formula & case & method & remark & harmonic wavenumber [cm^-1] \\
\hline
Q³ α-cristobalite SiO2(101) surface (4.9 SiOH nm⁻²) & band of the Si-O stretch of OH bonded to Hf and Si (one mode per cell) at the reacting site after the step O-HfCl3* + O → O-HfOCl2* + Cl (earlier: HfCl4 binds at O-H and loses Cl as HCl), supercell cross-section 1.6 nm² & r²SCAN+rVV10 & such values missed their lab check in r2SCAN+rVV10; the product may have lower forms & 804 \\